Computed values

Formula	Space group	Case	Functional	Remark	Result
cristobalite-like GeSe₂	I4̄2d	Fe substituting for Ge (Fe_Ge), with the pure elements as reservoirs	hybrid DFT (HSE06)	a hybrid suits this metal reservoir poorly; not checked against measurements	defect formation enthalpy with the Fermi energy at midgap 0.15 eV; q minimizing the formation energy E_f(q) at E_F = E_g/2 above the VBM -1 e; ΔE_f(q = 0) with the Fermi energy at the VBM 0.95 eV; ΔE_f(q = -1) with the Fermi energy at the VBM 1.39 eV; ΔE_f(q = -2) with the Fermi energy at the VBM 3.14 eV
Si(111) with one Cl on every top Si atom after Cl→F exchange of 7.8 per nm²	-	1.15 nm² cell	r2SCAN+rVV10	-	number of back bonds broken in the simulation cell 0.0
dried amorphous SiO2, with strained, exposed Si and 1.4 free OH per nm²	-	band of the bend of OH bonded to Si (mixed with the Si-O stretch of OH bonded to Si; motion of the slab's own bonds; the higher in wavenumber of 2 such; one mode per cell), 1.5 nm² cell	r2SCAN+rVV10	not checked against measurements; one small patch, and a learned potential made the glass	IR intensity per cell from the dynamic dipole normal to the surface 89 km/mol
freestanding (100)-oriented tetragonal ZrO₂ (P42/nmc) thin film with a thickness of 3 cation layers	-	indexed on a 3.6 × 3.6 × 5.2 Å cell, bare	r2SCAN+rVV10	not checked against measurements; the film left that phase as it relaxed, and what it became depends on the search	layer-resolved ECoN, cation layer 1 from the higher-E_vac surface 4.5; layer-resolved ECoN, cation layer 2 from the higher-E_vac surface 5.1; layer-resolved ECoN, cation layer 3 from the higher-E_vac surface 4.4